DFT results

According to r²SCAN, Ra2SrCaBr8 (space group C2/m) has a lowest zone-centre optic mode frequency (negative when imaginary) of 17.96 1/cm, an average electronic part of the relative permittivity of 3.110 and a static refractive index n(0) averaged over directions of 1.764.